First-principles data

At the r2SCAN+D4 level, Al2Ag2La in No. 139 shows a volume of 21.3 Å³/atom. At the PET-OMAD-S (machine-learned potential) level, Pb2Ge8SeS3Te6 in No. 8 shows a volume of 25.0 Å³/atom. According to DFT (PBEsol), Al2GaMg2 in No. 10 has a volume of 18.5 Å³/atom. According to DFT (PBEsol), HfScAs in No. 129 has a volume of 19.3 Å³/atom.